Computed values

Within DFT-r2SCAN, AgAuHfTe₄Tl₂ [Pccm] is found to have a density of 7.82 g/cm³, a decomposition energy (negative if stable) of 35 meV per atom and a cohesion energy of 3.36 eV/atom.
GaO₈P₂RbSr [C222] was studied in DFT-r2SCAN, where its density equals 3.04 g/cm³, its decomposition energy (negative if stable) equals 87 meV per atom and its cohesion energy equals 5.24 eV/atom.
ErPt [Pm3̄m] was studied in DFT-r2SCAN, where its density equals 14.83 g/cm³ and its total DOS at the Fermi energy equals 0.475 per eV per atom.
Cu₃O₁₁Ta₃Ti [R3̄c] was studied in r2SCAN+U, where its density equals 7.72 g/cm³ and its decomposition energy (negative if stable) equals 21 meV per atom.
Within DFT-r2SCAN, natisite-type GeNa₂O₅Ti is found to have a density of 3.61 g/cm³, a decomposition energy (negative if stable) of -12 meV per atom and a cohesion energy of 5.21 eV/atom. In the lab, it shows a density of 3.56 g/cm³ (single crystal, X-ray density, X-ray diffraction).
Ni₂SrZn₃ [P4/nmm] was studied in r2SCAN+rVV10, where its density equals 6.09 g/cm³, its decomposition energy (negative if stable) equals 132 meV per atom, its cohesion energy equals 2.93 eV/atom and its total DOS at the Fermi energy equals 0.47 per eV per atom.
Within DFT-r2SCAN, CGdLi₁₅O₇ [Cm] is found to have a density of 2.86 g/cm³, a decomposition energy (negative if stable) of 194 meV per atom and a cohesion energy of 3.87 eV/atom.
Within r2SCAN+rVV10, Mo₂O₁₁Ta₂ [R3̄m] is found to have a density of 5.30 g/cm³, a decomposition energy (negative if stable) of 16 meV per atom and a cohesion energy of 6.56 eV/atom.
BiKNa₂Te₃ [P2₁3] was studied in DFT-r2SCAN, where its density equals 4.63 g/cm³, its decomposition energy (negative if stable) equals 41 meV per atom and its cohesion energy equals 2.59 eV/atom.
Within DFT-r2SCAN, HfMg₂N₄Zr [R3̄m] is found to have a density of 6.85 g/cm³, a decomposition energy (negative if stable) of 13 meV per atom and a cohesion energy of 5.96 eV/atom.
Within DFT-r2SCAN, HfSSi [P4/nmm] is found to have a density of 7.96 g/cm³, a decomposition energy (negative if stable) of -78 meV per atom, a cohesion energy of 5.95 eV/atom and a total DOS at the Fermi energy of 0.12 per eV per atom.
Within DFT-r2SCAN, Al₂Re₃Si₄ [Fmmm] is found to have a density of 10.06 g/cm³, a decomposition energy (negative if stable) of 87 meV per atom, a cohesion energy of 5.78 eV/atom and a total DOS at the Fermi energy of 0.22 per eV per atom.
Al8C3N4 [Cm] was studied in DFT-r2SCAN, where its density equals 3.13 g/cm³, its decomposition energy (negative if stable) equals 49 meV per atom and its cohesion energy equals 5.64 eV/atom. In experiments on Al8C3N4 (R-3m), the density is 3.05 g/cm³.
FeHf2N4 [P63/mmc] (no spin) was studied in DFT-r2SCAN, where its density equals 9.94 g/cm³, its cohesion energy equals 6.26 eV/atom and its total DOS at the Fermi energy equals 0.395 per eV per atom.
Within r2SCAN+D4, Lu₂Te₃ [R3̄m] is found to have a density of 7.31 g/cm³ and a decomposition energy (negative if stable) of 72 meV per atom. Experimentally, Lu2Te3 (orthorhombic, Fddd) has a density of 7.8 g/cm³ (298 K).
Co₅O₁₂Te₃ [P3] was studied in r2SCAN+U+rVV10, where its density equals 5.68 g/cm³ and its decomposition energy (negative if stable) equals 35 meV per atom.